Simulation summary

Compound	System	Functional	Remark	Result
N/Cu(110) at a coverage of 8.4 atoms/nm²	recoil ejection of N from the surface, kick along the outward normal to the N atom, which has 4 N-Cu bonds to the surface and is outermost, 0.72 nm² cell at 0 K	r2SCAN molecular dynamics	this method missed its lab check on differences between elements' cohesive energies	threshold recoil energy 5.98 eV; recoil threshold energy normalised by the frozen-atom removal energy 1.09
bare amorphous Al2O3	recoil ejection of O from the surface, kick along the outward normal to the O atom, which has 2 O-Al bonds to the surface and is outermost, 1.11 nm² cell at 0 K	r2SCAN molecular dynamics	not checked against measurements; a weaker kick sends it skimming sideways, and might free it in the end; a learned potential made the glass	threshold recoil energy 11.0 eV; recoil threshold energy normalised by the frozen-atom removal energy 1.28
rearranged form of bare monoclinic HfO2(001), then modified (O replaced by 2 F: 2.8 per nm²)	recoil ejection of HfF3 from the surface, kick along the outward normal to the group HfF3 as a whole with ligands that it shared with its neighbours, which has 4 Hf-O and 3 F-Hf bonds to the surface and whose Hf lies 1.60 Å below the highest atom, 1.06 nm² cell at 0 K	r2SCAN molecular dynamics	not checked against measurements; may be off, as the trajectory didn't conserve energy well; the threshold for a recoil of one of its atoms alone could be quite different	threshold recoil energy 29.4 eV; recoil threshold energy normalised by the frozen-atom removal energy 1.80
non-crystalline SiO2 with free OH, rearranged, then with added HF at an areal density of 5.5 nm⁻²	recoil ejection of H from the surface, kick along the outward normal to the H atom and not to its ligands, which has 1 H-F bond to the surface or its ligands and lies 2.42 Å below the highest atom, 1.45 nm² cell at 0 K	r2SCAN molecular dynamics	not checked against measurements; may be off, as the trajectory didn't conserve energy well; a learned potential made the glass	threshold recoil energy 6.21 eV; recoil threshold energy normalised by the frozen-atom removal energy 1.03
Ge(100)-(2×1) with H-saturated dimers (1 H on each dimer Ge)	recoil ejection of GeH from the surface, kick along the outward normal to the group GeH as a whole, which has 3 Ge-Ge bonds to the surface and whose Ge lies 1.45 Å below the highest atom, 1.28 nm² cell at 0 K	r2SCAN molecular dynamics	this method missed its lab check on differences between elements' cohesive energies; a weaker kick sends it skimming sideways, and might free it in the end	threshold recoil energy 7.81 eV; recoil threshold energy normalised by the frozen-atom removal energy 1.34
(100)-oriented TiN with 8.4 × 10¹⁴ oxygen atoms/cm² added to its bare surface	recoil ejection of TiO from the surface, kick along the outward normal to the group TiO as a whole with ligands that it shared with its neighbours, which has 5 Ti-N and 1 O-Ti bonds to the surface and whose Ti lies 1.80 Å below the highest atom, 0.71 nm² cell at 0 K	r2SCAN molecular dynamics	not checked against measurements; it probably has to squeeze past another atom; a weaker kick sends it skimming sideways, and might free it in the end; the threshold for a recoil of one of its atoms alone could be quite different	threshold recoil energy 13.4 eV; recoil threshold energy normalised by the frozen-atom removal energy 1.31
MgO(100) with each replaced O exchanged for 2 F, 2.8 per nm², starting from the bare surface	recoil ejection of F from the surface, kick along the outward normal to the F atom, which has 4 F-Mg bonds to the surface and lies 2.01 Å below the highest atom, 1.41 nm² cell at 0 K	r2SCAN molecular dynamics	not checked against measurements; it passes close to another atom; a weaker kick sends it skimming sideways, and might free it in the end	threshold recoil energy 16.5 eV; recoil threshold energy normalised by the frozen-atom removal energy 2.14
slab of Si0.5Ge0.5(100)-(2×1) with each dimer atom capped by a single H and HCl subsequently added at an areal density of 3.3 nm⁻²	recoil ejection of Cl from the surface, kick along the outward normal to the Cl atom, which has 1 Cl-Si bond to the surface and is outermost, 1.22 nm² cell at 0 K	r2SCAN molecular dynamics	not checked against measurements	ejection threshold energy, Cl leaving as Cl3Si 4.19 eV
F/Al(111) at a coverage of 29.0 atoms/nm²	recoil ejection of F from the surface, kick along the outward normal to the F atom, which has 2 F-Al bonds to the surface and is outermost, 0.83 nm² cell at 0 K	r2SCAN molecular dynamics	this method missed its lab check on differences between elements' cohesive energies; the fragment may still share charge with the slab where its flight was stopped	threshold recoil energy 10.3 eV; recoil threshold energy normalised by the frozen-atom removal energy 1.30
bare rutile-type SnO2(110)	recoil ejection of O from the surface, kick 50° from the outward normal at a random open azimuth to the O atom, which has 2 O-Sn bonds to the surface and is outermost, 1.29 nm² cell at 0 K	r2SCAN molecular dynamics	not checked against measurements; not converged with the k-mesh; a weaker kick sends it skimming sideways, and might free it in the end	threshold recoil energy 7.18 eV; recoil threshold energy normalised by the frozen-atom removal energy 1.30
amorphous InGaZnO4 slab, bare before 3.4 HBr per nm² were added	recoil ejection of Br from the surface, kick along the outward normal to the Br atom, which has 1 Br-In bond to the surface and is outermost, 1.16 nm² cell at 0 K	r2SCAN molecular dynamics	not checked against measurements; the fragment may still share charge with the slab where its flight was stopped; a learned potential made the glass	threshold recoil energy 4.48 eV; recoil threshold energy normalised by the frozen-atom removal energy 1.19
wz-ZnO(10-10) surface, modified from bare by replacing O with 2 Cl (0.7 nm⁻²)	recoil ejection of ZnCl from the surface, kick along the outward normal to the group ZnCl as a whole with ligands that it shared with its neighbours, which has 2 Zn-O, 1 Zn-Cl and 1 Cl-Zn bonds to the surface and whose Zn lies 1.71 Å below the highest atom, 1.34 nm² cell at 0 K	r2SCAN molecular dynamics	not checked against measurements; may be off, as the trajectory didn't conserve energy well; the threshold for a recoil of one of its atoms alone could be quite different	ejection threshold energy, Zn leaving as ZnCl2 6.93 eV
H/W(110) at a coverage of 1.2 atoms/nm²	recoil ejection of W from the surface, kick along the outward normal to the W atom, which has 10 W-W and 1 W-H bonds to the surface and lies 1.10 Å below the highest atom, 0.85 nm² cell at 0 K	r2SCAN molecular dynamics	this method missed its lab check on differences between elements' cohesive energies; the free atom's calculated spin isn't the real one's; it probably has to squeeze past another atom	threshold recoil energy 10.7 eV; recoil threshold energy normalised by the frozen-atom removal energy 1.06
F/Mo(110) at a coverage of 3.6 atoms/nm²	recoil ejection of F from the surface, kick along the outward normal to the F atom, which has 3 F-Mo bonds to the surface and is outermost, 0.84 nm² cell at 0 K	r2SCAN molecular dynamics	this method missed its lab check on differences between elements' cohesive energies; the fragment may still share charge with the slab where its flight was stopped	threshold recoil energy 5.55 eV; recoil threshold energy normalised by the frozen-atom removal energy 1.02
fluorinated monoclinic ZrO2(-111) surface with 18.0 F atoms per nm²	recoil ejection of F from the surface, kick along the outward normal to the F atom, which has 2 F-Zr bonds to the surface and lies 0.86 Å below the highest atom, 1.33 nm² cell at 0 K	r2SCAN molecular dynamics	not checked against measurements	threshold recoil energy 7.73 eV; recoil threshold energy normalised by the frozen-atom removal energy 1.12